Computed values

Crystal	Space group	Functional	Theoretical band gap [eV]
C13H14FNO2S2Si	P-1	HSE06 hybrid DFT	3.83
LaCo8P5	Pmmn	r2SCAN meta-GGA	0.00
Ba2HfVS6	Fm-3m	HSE06 hybrid DFT	0.00
Ca3AlN	Pm-3m	r2SCAN meta-GGA	0.00